DFT (PBE) predicts that a 2D form of silver bismuth chloride AgBiCl4 (remark: doubtful) has a hole eff. mass (directional harmonic avg.) of 1.651 mₑ.
DFT-LDA predicts that the manganese platinum antimonide MnPtSb in P-43m has a calculated energy band gap of 0.00 eV.
PET-OMat-S (machine-learned potential) predicts that Al3InMg3O12Sc2 in Cm (+1.5% equibiaxial strain in (001), other strain components zero) has an energy difference ΔE with respect to the unstrained lattice of 5.574 meV per atom and a direction-averaged in-plane stress σip (positive for tension) of 5.125 GPa.
MACE-MPA-0 (machine-learned potential) gives intermetallic RhAl4 in R-3m a ΔEf of -0.34 eV atom⁻¹.